DFT results

PBEsol predicts that CaGa₂Sn (Pnma, orthorhombic) has a lowest optical phonon frequency at Γ (imaginary shown as negative) of 37.11 1/cm.
HSE06 predicts that a CsAuF₆(11-20) slab (R-3m, rhombohedral) (film thickness 12.1 Å) has a surface formation energy of 0.07 J m-2.
r2SCAN+D3(BJ) gives Pt4SeS3O16 (Imm2) (remark: doubtful: the cell and its end members may not have kept one structure) an alloy formation enthalpy from the Cmcm parent compounds PtSeO₄ and PtSO₄ of 2.170 meV atom⁻¹.
r2SCAN gives a neutral zirconium antisite on the sulfur site (ZrS) (5-fold site) in Sc₆ZrS₈ (Fm-3m, cubic) (30-atom simulation cell) an average outward displacement of the defect's nearest neighbors of 0.060 Å and a maximum displacement of a host atom from its unrelaxed position of 0.067 Å.
HSE06 predicts that an ordered LaNiGe₀.₅Si₀.₅(11-20) slab (P-6m2, hexagonal) (film thickness 8.1 Å) has an electronic DOS in a window of about ±0.2 eV centered on the Fermi energy of 0.761 states/eV per atom.
HSE06 predicts that a high-pressure UO₃(100) slab (film thickness 7.8 Å) has an electron affinity (EA) of 4.38 eV.
MACE-MPA-0 (machine-learned potential) gives Ca₃SnPb₂Hg₃O₆Cl₆ (Cm, monoclinic) a formation enthalpy of -1.64 eV per atom.
WC gives selenium-site bismuth (BiSe) (next to 1 Sn and 2 Ta) in a sheet of TaSnSSe₃ (x_Bi = 16.7%) an electronic DOS in a window of about ±0.4 eV centered on the Fermi energy of 0.279 states/eV per atom.